Calculated properties

- Ta4FeCo (I422): HSE06 electronic density of states near the Fermi level (within about 0.4 eV) 0.682 states/eV per atom
- BiSe2 (C2/m, monoclinic): HSEsol+SOC computed bandgap 0.69 eV
- Rh8Ru (I4/mmm, tetragonal): MACE-MPA-0 (machine-learned potential) formation energy per atom 0.00 eV atom⁻¹
- CsF7Y2 (Cmmm, orthorhombic), neutral V_F defect (site 1 of 3), 40-atom cell, from the pure elements: LDA (remark: doubtful: it includes the strain energy of another functional's geometry) defect formation energy 6.86 eV